amorphous In-Ga-Zn oxide (In:Ga:Zn = 1:3:6), O atom (bonded to 2 Ga and 1 Zn; 2.86 Å from the defect) at an O vacancy holding two H (charge +2; as one H on metal and a hydroxyl; the missing O was bonded to 1 In, 1 Ga and 1 Zn; nearest metals Ga at 2.1 Å, Zn at 2.5 Å, In at 2.7 Å, Zn at 3.3 Å and Ga at 3.5 Å); HSE06 on r2SCAN geometries (remark: such values missed their lab check; a learned potential made the glass); oxygen-17 quadrupolar coupling C_Q 4.96 MHz
amorphous form of In2O3, O atom (bonded to 3 In; 3.20 Å from the defect) at interstitial H (charge +1; as a hydroxyl; nearest metals In at 2.5 Å, In at 2.5 Å, In at 2.6 Å, In at 2.7 Å and In at 2.8 Å); r²SCAN (remark: such values missed their lab check; a learned potential made the glass); oxygen-17 quadrupolar coupling C_Q 4.35 MHz; asymmetry ηQ of the quadrupole coupling tensor 0.40
amorphous form of InGaZnO4, O atom (bonded to 2 In, 1 Ga and 1 Zn; 2.89 Å from the defect) at an O vacancy holding one H (charge +1; as H on metal; the missing O was bonded to 3 In; nearest metals In at 2.0 Å, In at 2.1 Å, In at 2.3 Å, Zn at 3.1 Å and In at 3.1 Å); HSE06 on r2SCAN geometries (remark: such values missed their lab check; a learned potential made the glass); oxygen-17 quadrupolar coupling C_Q 2.23 MHz
amorphous In-Ga-Zn-O (In:Ga:Zn = 2:3:1), O atom (bonded to 1 In and 2 Ga; 2.53 Å from the defect) at interstitial H (charge -1; as a hydroxyl; nearest metals Ga at 2.5 Å, Ga at 2.6 Å, Ga at 2.6 Å, In at 2.9 Å and In at 2.9 Å); LAK on r2SCAN geometries (remark: such values missed their lab check; a learned potential made the glass; it may ionize in a larger cell; metals trap two of the electrons, and in HSE06 such forms are almost never as stable as charge +1); oxygen-17 quadrupolar coupling C_Q 4.50 MHz
amorphous In-Ga-Zn-O (In:Ga:Zn = 1:3:2), O atom (of a hydroxyl; neighbours Zn at 1.91 Å (which has 5 O), In at 2.10 Å (5 O); H at 0.981 Å; 0.98 Å from the defect) at interstitial H (charge -1; as a hydroxyl; nearest metals Zn at 2.4 Å, In at 2.7 Å, Ga at 2.7 Å, Zn at 2.7 Å and In at 2.8 Å); LAK on r2SCAN geometries (remark: such values missed their lab check; a learned potential made the glass; metals trap two of the electrons, and in HSE06 such forms are almost never as stable as charge +1; includes a lasting rearrangement of the glass; the sign means little, as η is near 1); oxygen-17 quadrupolar coupling C_Q -5.69 MHz; asymmetry ηQ of the quadrupole coupling tensor 0.97
amorphous ternary oxide containing gallium and zinc in a mole ratio of 2 to 1, O atom (bonded to 2 Ga and 1 Zn; 2.73 Å from the defect) at an O vacancy holding one H (charge +1; as H on metal; the missing O was bonded to 3 Ga; nearest metals Ga at 1.9 Å, Ga at 2.4 Å, Ga at 2.6 Å, Ga at 3.0 Å and Zn at 3.3 Å); LAK on r2SCAN geometries (remark: such values missed their lab check; a learned potential made the glass; includes a lasting rearrangement of the glass); oxygen-17 quadrupolar coupling C_Q 5.14 MHz
amorphous ternary oxide containing indium and gallium in a mole ratio of 1 to 1, O atom (bonded to 2 In and 2 Ga at 1.83 to 2.17 Å), defect-free, quenched sample 2; r2SCAN with semicore states (remark: such values missed their lab check; a learned potential made the glass); oxygen-17 quadrupolar coupling C_Q 2.30 MHz
amorphous ternary oxide containing gallium and zinc in a mole ratio of 5 to 1, O atom (bonded to 2 Ga and 1 Zn; to 3 Ga and 1 Zn without the defect; 2.90 Å from the defect) at an O vacancy (charge 0; the missing O was bonded to 3 Ga; nearest metals Ga at 1.4 Å, Ga at 1.5 Å, Ga at 2.1 Å, Ga at 3.2 Å and Ga at 3.3 Å); LAK on r2SCAN geometries (remark: such values missed their lab check; a learned potential made the glass); oxygen-17 quadrupolar coupling C_Q 3.32 MHz
amorphous In-Ga-Zn oxide (In:Ga:Zn = 3:2:1), O atom (bonded to 2 In and 1 Ga at 1.89 to 2.18 Å), defect-free, quenched sample 1; LAK on r2SCAN geometries (remark: such values missed their lab check; a learned potential made the glass); oxygen-17 quadrupolar coupling C_Q -2.73 MHz
amorphous In-Ga-Zn-O (In:Ga:Zn = 2:2:1), O atom (bonded to 4 In; 3.00 Å from the defect) at interstitial H (charge -1; as H on metal; nearest metals Ga at 1.6 Å, In at 2.7 Å, Zn at 2.8 Å, In at 3.1 Å and Ga at 3.5 Å); HSE06 on r2SCAN geometries (remark: such values missed their lab check; a learned potential made the glass; usually not the lowest form at this charge; includes a lasting rearrangement of the glass); oxygen-17 quadrupolar coupling C_Q -2.22 MHz
amorphous ternary oxide containing gallium and zinc in a mole ratio of 1 to 5, O atom (bonded to 1 Ga and 3 Zn at 1.94 to 2.00 Å), defect-free, quenched sample 2; HSE06 on r2SCAN geometries (remark: such values missed their lab check; a learned potential made the glass); oxygen-17 quadrupolar coupling C_Q -2.86 MHz
amorphous In-Ga-Zn-O (In:Ga:Zn = 2:1:3), O atom (bonded to 2 In and 2 Zn at 1.88 to 2.39 Å), defect-free, quenched sample 1; LAK on r2SCAN geometries (remark: such values missed their lab check; a learned potential made the glass); oxygen-17 quadrupolar coupling C_Q 3.23 MHz
amorphous In-Ga-Zn-O (In:Ga:Zn = 3:1:1), O atom (bonded to 3 In; 2.85 Å from the defect) at an O vacancy (charge +2; the missing O was bonded to 2 In, 1 Ga and 1 Zn; nearest metals Zn at 2.1 Å, In at 2.5 Å, In at 2.5 Å, Ga at 2.7 Å and In at 3.5 Å); LAK on r2SCAN geometries (remark: such values missed their lab check; a learned potential made the glass; includes a lasting rearrangement of the glass); oxygen-17 quadrupolar coupling C_Q 5.64 MHz
amorphous In-Ga-Zn-O (In:Ga:Zn = 1:1:4), O atom (bonded to 1 In, 1 Ga and 1 Zn; 2.80 Å from the defect) at an O vacancy holding one H (charge -1; as H on metal; the missing O was bonded to 1 In and 3 Zn; nearest metals Ga at 1.5 Å, In at 1.8 Å, Zn at 2.5 Å, Zn at 2.6 Å and Zn at 3.3 Å); r²SCAN (remark: such values missed their lab check; a learned potential made the glass; metals trap two of the electrons, and in HSE06 such forms are almost never as stable as charge +1); oxygen-17 quadrupolar coupling C_Q 5.17 MHz; asymmetry ηQ of the quadrupole coupling tensor 0.46
amorphous In-Ga-Zn-O (In:Ga:Zn = 2:1:1), O atom (bonded to 1 In and 2 Ga at 1.83 to 2.23 Å), defect-free, quenched sample 3; HSE06 on r2SCAN geometries (remark: such values missed their lab check; a learned potential made the glass); oxygen-17 quadrupolar coupling C_Q 5.92 MHz
amorphous In-Ga-Zn-O (In:Ga:Zn = 4:1:1), O atom (bonded to 3 In at 2.03 to 2.20 Å), defect-free, quenched sample 3; HSE06 on r2SCAN geometries (remark: such values missed their lab check; a learned potential made the glass); oxygen-17 quadrupolar coupling C_Q 5.14 MHz